Simulation summary

Formula	Symmetry	Case	Method	Remark	Result
O7PbTi3	P21/m	bismuth incorporated on the lead sublattice (BiPb)	HSE06	further charges may be stable	transition level above valence band (+1/0) 3.01 eV; transition level below conduction band (+1/0) 0.30 eV
beta-dizinc pyrophosphate	C2/m	zinc interstitial (Zn_i)	r2SCAN with HSE06 band edges	further charges may be stable	transition level above valence band (+2/0) 4.33 eV; transition level below conduction band (+2/0) 1.61 eV